{"compound": "Ga4As2PSb", "space_group": "I-4", "method": "AM05", "heat of formation [eV atom⁻¹]": -0.27}
{"compound": "SnPbS2", "space_group": "R-3m", "method": "r²SCAN+rVV10+SOC", "heat of formation [eV atom⁻¹]": -0.55}
{"compound": "ordered HgSe0.125Te0.875", "space_group": "P-42m", "method": "r²SCAN", "heat of formation [eV atom⁻¹]": -0.20}
{"compound": "FeTi2Hf", "space_group": "Immm", "method": "HSE", "heat of formation [eV atom⁻¹]": 0.06}